Computed values

With PET-OMAD-S (machine-learned potential), we obtain for RuTa$_{15}$ (space group Pm$\bar{3}$m, #221) an E$_f$ of -0.1 eV per atom.
Calculations on C5H4N2O2 (space group P21/m) (at 2 GPa) with PET-OMAD-S+D3(BJ) (machine-learned potential) yield a lowest zone-center optical phonon frequency (negative if imaginary) of 52.18 1/cm.